First-principles data

* Zn2HfO4 [C2/m]: DD-RSH-CAM calculated band gap Eg 5.99 eV
* Ge5Si3 [Cm], (010) in-plane biaxial strain of -1%: HSE06 hybrid DFT calculated lowest direct bandgap 1.238 eV, energy difference ΔE with respect to the unstrained lattice 2.662 meV per atom, average in-plane normal stress (+ tensile, − compressive) -1.984 GPa
* scheelite-type ScVO4 [I41/a], (110) in-plane biaxial strain of +2%: r2SCAN meta-GGA low-frequency dielectric constant 23.1
* rhombohedral Sb [R-3m], +1% biaxial strain in the (11-20) plane: r2SCAN meta-GGA out-of-plane strain normal to (11-20) -0.550 %
* ScNi2Si2 [I4/mmm]: DFT-LDA average volume per atom 13.2 Å3/atom
* ZrPtPdMg [F-43m]: SevenNet-0 (machine-learned potential) formation enthalpy -0.85 eV/atom
* Y2AuGe [Amm2]: r²SCAN-L density of electronic states g(E) within roughly 0.2 eV on either side of the Fermi level 0.417 states/eV per atom, Fermi-surface average of vF 3.723 10⁵ m/s
* Hg4Se3S [Amm2]: r2SCAN meta-GGA (remark: without LO-TO splitting) highest-frequency Γ mode without LO–TO splitting 234 cm^-1